* trigonal Ni2Ga2Sn [P-3m1], (0001) plane strained biaxially by -4.5%: CHGNet 0.3.0 (machine-learned potential) lowest optical phonon at the zone centre (negative if imaginary) 73.95 cm⁻¹
* A15 Nb3Sb, (110) plane strained biaxially by +2.4%: r2SCAN meta-GGA density of states within about 0.2 eV of the Fermi level 0.537 states/eV per atom, energy relative to the unstrained cell 18.79 meV/atom, mean in-plane stress, positive in tension 6.598 GPa
* orthorhombic Al4PAs3 [Pmm2]: DFT (PBEsol) volume 22.2 Å³/atom
* β-trisilicon tetranitride, (0001) plane strained biaxially by +0.5%: r2SCAN+rVV10 energy relative to the unstrained cell 0.884 meV/atom, mean in-plane stress, positive in tension 2.972 GPa
* Ag3AuSe2 [R32]: DFT (PBEsol) hole mass (harmonic mean over directions) 0.700 m_e, elastic constant C11 85.42 GPa, elastic constant C12 69.68 GPa, elastic constant C13 27.46 GPa, elastic constant C33 75.61 GPa
* trigonal ZrTa2Rh9 [P-3m1]: mBEEF formation energy -0.72 eV/atom
* TiAs2O6F2 [P-3]: rVV10 lowest optical phonon at the zone centre (negative if imaginary) 91.02 cm⁻¹
* monoclinic SbGaTe3 [P21/m]: rVV10 lowest optical phonon at the zone centre (negative if imaginary) 17.53 cm⁻¹